Computed values

Crystal & Symmetry & System & Theory & Remark & Result \\
\hline
Ni$_{2}$Pd$_{2}$Au$_{3}$In$_{2}$ & Cm & - & MACE-MPA-0 (machine-learned potential) & - & VRH shear modulus G 31.86 GPa; Young's modulus (Voigt–Reuss–Hill average) 88.10 GPa; highest phonon frequency at q = 0 for the cell used in the calculation 160.3 cm-1; formation energy referenced to the C2/m phases of Pd$_{4}$Au$_{3}$In$_{2}$ and Ni$_{4}$Au$_{3}$In$_{2}$ 22.68 meV/atom; Hill-averaged Poisson ratio 0.383; longitudinal wave velocity of the polycrystalline aggregate 3.593 km s⁻¹ \\
RbCdBiBr5Cl & P1 & - & PET-OMAD-S (machine-learned potential) & - & transverse acoustic velocity v$_{T}$ in polycrystalline form 1.009 km s⁻¹; elastic-constant Debye temperature T$_{D}$ 101.2 K \\
Ga$_{4}$AlSb$_{5}$ & F222 & Se dopant on a Sb site (site 3 of 3), 1 of 15 replaced & PBEsol & - & density of states within about 0.4 eV of the Fermi energy 0.385 states/eV per atom \\
Y$_{3}$IrAl$_{3}$SnGe & P3 & neutral Y-site vacancy, pure-element reservoirs, 27-atom supercell & LDA & doubtful: it includes the strain energy of another functional's geometry & defect formation energy 3.52 eV \\